First-principles data

Bi2SO5 in Aem2 | HSE06@PBE | calculated max. energy gap near E_F 3.909 eV | calculated energy of the lowest unoccupied state relative to the highest occupied state 3.909 eV
Ga4PN3 in P-43m | PBE | volumetric mass density 5.282 g cm⁻³ | average nearest-neighbor distance 2.057 Å | a 4.800 Å | N–neighbour distance averaged over the 4 closest atoms 2.031 Å | P–neighbour distance averaged over the 4 closest atoms 2.237 Å
cuprite (Cu2O) | PBEsol | formation energy -0.4 eV atom⁻¹ [expt.: formation enthalpy = -168.6 kJ/mol (cuprite, 298 K)]
K3NaSe2O6 in P-3 | SevenNet-l3i5 (machine-learned potential) | shear modulus (VRH average) 9.67 GPa | VRH Young's modulus 26.05 GPa | C11 49.18 GPa | C12 27.89 GPa | C13 14.36 GPa | C33 45.57 GPa
Li4Mg4AsP3 in P-43m | PBEsol (remark: doubtful) | ε_s 12
Cu2GaAlO4 (10-10) in P-3m1, film thickness 5.0 Å | r2SCAN (remark: doubtful: it includes the strain energy of another functional's geometry) | specific surface energy 1.0 J m⁻²
TaSnSe4, 2D sheet | PBEsol | N(E) within ~0.4 eV of E_F 0.345 states/eV per atom
BiSbTe3, neutral vacancy on the bismuth sublattice in a sheet, 20-atom host supercell | LDA (remark: doubtful) | work function φ 5.3 eV